At the HSE06 (partly with r²SCAN force constants) + T-matrix and Boltzmann transport level, N on O's site in MgO [Fm-3m] (neutral, 1 unpaired electron, 1e20 defects/cm³, 300 K, relaxation-time approximation) (remark: the same calculation in r2SCAN missed its lab check; leaves out scattering by the defect's spin or reorientation; the change in the bonds probably reaches beyond the atoms calculated) shows a frequency below which phonons carry 50% of the heat of 6.2 THz and a phonon mean free path at 50% cumulative thermal conductivity of 29 nm. At the HSE06 (partly with r²SCAN force constants) + T-matrix and Boltzmann transport level, a substitutional K impurity in cubic diamond (carbon) (charge +1, 2 unpaired electrons, no free-carrier scattering, 1e20 defects/cm³, 300 K, relaxation-time approximation) (remark: the same calculation in r2SCAN missed its lab check on dopants that give free carriers; leaves out scattering by the defect's spin or reorientation; from a small supercell, whose images affect the defect strongly; rough, as it relaxed to another structure than r2SCAN's; that move may be an artifact of one k-point) shows a frequency below which phonons carry 50% of the heat of 8.4 THz and a phonon mean free path at 50% cumulative thermal conductivity of 320 nm. According to r²SCAN + T-matrix and Boltzmann transport, a substitutional Ga impurity at the C site in 4H-silicon carbide (4H polytype, hexagonal (h) C site, charge +1, 2 unpaired electrons, no free-carrier scattering, 1e20 defects/cm³, 300 K, relaxation-time approximation) (remark: this method missed its lab check on dopants that give free carriers; the defect's scattering is probably a little low; leaves out scattering by the defect's spin or reorientation) has a frequency below which phonons carry 50% of the heat of 2.1 THz and a phonon mean free path at 50% cumulative thermal conductivity of 1500 nm. According to HSE06 (partly with r²SCAN force constants) + T-matrix and Boltzmann transport, a substitutional P impurity at the Ga site in indium gallium zinc oxide (ZnInGaO4) [R3m] (ordered model, charge +2, no free-carrier scattering, 1e20 defects/cm³, 300 K, relaxation-time approximation) (remark: the same calculation in r2SCAN missed its lab check on dopants that give free carriers; the defect's scattering is probably a little low; the real, disordered material conducts heat much less well) has a frequency below which phonons carry 50% of the heat of 1.6 THz and a phonon mean free path at 50% cumulative thermal conductivity of 210 nm.